Calculated properties

orthorhombic PtAuAl [No. 65], 1/1 superlattice
functional: r2SCAN
crystallographic density Dx: 14.90 g/cm^3
mean NN distance: 2.600 Å
a: 4.208 Å
cell length b: 10.61 Å
unit-cell edge length c: 4.186 Å
mean bond length at the Au site for 14-fold coordination: 2.956 Å

CoNiPt2 [Pmmm], 4 + 4 superlattice
functional: PBEsol
crystallographic density Dx: 16.38 g/cm^3
mean NN distance: 2.610 Å
a: 2.666 Å
cell length b: 3.622 Å
unit-cell edge length c: 21.33 Å
mean bond length at the Ni site for 12-fold coordination: 2.632 Å